Calculated properties

We ran r2SCAN meta-GGA on Hf at the Σ13 (320)[001] symmetric tilt grain boundary in fcc Cu (substituting on the most open Cu site, one solute atom per 0.69 nm²) (remark: this method missed its lab check) and found that its segregation energy ΔE_seg from a bulk Cu substitutional site (negative if bound) is -1.15 eV.